r2SCAN+rVV10 run on BaIrCu2 in R-3m finished: density of states within about 0.2 eV of the Fermi level = 0.501 states/eV per atom, mean Fermi velocity = 4.448 10⁵ m/s
PBEsol+U run on AgPd2Sr2 in No. 15 finished: density of states within about 0.2 eV of the Fermi level = 0.327 states/eV per atom
hybrid DFT (HSE06) run on BaCuGaPd in No. 160 finished: density of states within about 0.2 eV of the Fermi level = 0.490 states/eV per atom, shear modulus (Hill average) = 18.57 GPa, Young's modulus (Hill average) = 49.83 GPa, elastic constant C11 = 106.6 GPa, elastic constant C12 = 52.76 GPa, elastic constant C13 = 23.36 GPa
DFT-PBEsol run on C3Mo2V2 in No. 160, under 12 GPa pressure finished: density of states within about 0.2 eV of the Fermi level = 0.550 states/eV per atom
DFT-PBEsol run on Co4Ru5 in I4/mmm, -1% uniaxial strain along [110] finished: density of states within about 0.2 eV of the Fermi level = 1.210 states/eV per atom, energy relative to the unstrained cell = 1.397 meV/atom, uniaxial stress, positive in tension = -3.659 GPa
AM05 run on Co3Ge2SiTi3 in No. 189 finished: density of states within about 0.2 eV of the Fermi level = 0.839 states/eV per atom, largest spin moment on one atom = 0.000 μB
DFT-PBEsol run on HfNb2TaW4 in No. 12 finished: density of states within about 0.2 eV of the Fermi level = 0.939 states/eV per atom
hybrid DFT (HSE06) run on C3OTi4 in No. 166 finished: density of states within about 0.2 eV of the Fermi level = 0.282 states/eV per atom
DFT-PBEsol run on TiLiAu in I4mm, on the lattice of TiPdAu finished: density of states within about 0.2 eV of the Fermi level = 0.753 states/eV per atom, mean Fermi velocity = 2.255 10⁵ m/s, spin polarisation near the Fermi level = 26.05 %, largest spin moment on one atom = 0.434 μB
DFT-PBEsol run on BaCoP2V in No. 119, using the SrVCoP2 cell parameters finished: density of states within about 0.2 eV of the Fermi level = 0.835 states/eV per atom, spin polarisation near the Fermi level = 21.49 %, largest spin moment on one atom = 0.302 μB
DFT (r2SCAN) run on Al6Ta in No. 12 finished: density of states within about 0.2 eV of the Fermi level = 0.442 states/eV per atom, shear modulus (Hill average) = 48.10 GPa, Young's modulus (Hill average) = 125.8 GPa, Poisson's ratio (Hill average) = 0.307, longitudinal speed of sound in a polycrystal = 5.885 km/s, transverse speed of sound in a polycrystal = 3.103 km/s
hybrid DFT (HSE06) run on HfLa in No. 221 (remark: doubtful) finished: density of states within about 0.2 eV of the Fermi level = 0.766 states/eV per atom, mean Fermi velocity = 3.995 10⁵ m/s